DFT results

MN15-L predicts that HfZrMoS6 [P312] (remark: doubtful: a missing or small moment may come from starting with too little spin, or none) has a density of states N(E) averaged over approximately E_F ± 0.4 eV of 0.653 states/eV per atom. HSE06 gives WSn2PtS8 [P2/m] a density of states N(E) averaged over approximately E_F ± 0.4 eV of 0.158 states/eV per atom. WC predicts that NpPd2Si2 [I4/mmm] has a density of states N(E) averaged over approximately E_F ± 0.4 eV of 1.601 states/eV per atom and a largest atomic spin magnetic moment of 3.430 Bohr magnetons. r2SCAN+rVV10 gives WTi2S2Se2Te2 [P3m1] a density of states N(E) averaged over approximately E_F ± 0.4 eV of 0.466 states/eV per atom. MS-B86bl predicts that Hf4CO [Pmm2] has a density of states N(E) averaged over approximately E_F ± 0.4 eV of 0.442 states/eV per atom. HSE12s predicts that La3Rh2ZnGa2 [Imm2] has a density of states N(E) averaged over approximately E_F ± 0.4 eV of 0.619 states/eV per atom. PBEsol gives LaCr4Se8 [R-3m] (spins ferromagnetic) a density of states N(E) averaged over approximately E_F ± 0.4 eV of 0.406 states/eV per atom, a spin polarization P close to the Fermi level of 86.14 % and a largest atomic spin magnetic moment of 2.829 Bohr magnetons. vdW-DF2 gives Co6HfGe4 [P-6m2] a density of states N(E) averaged over approximately E_F ± 0.4 eV of 0.944 states/eV per atom.